DFT results

## HoH3O3 (P63/m)
HSE03 results
largest local magnetic moment (spin contribution): 3.942 Bohr magnetons

## rhombohedral AlBiO₃ (R3c), substitutional vanadium impurity at the Bi site, site fraction 1/8
PBEsol+DMFT results
largest long-lived d-shell local moment in the paramagnetic state: 1.987 Bohr magnetons
highest instantaneous on-site magnetic moment of the d electrons: 2.159 Bohr magnetons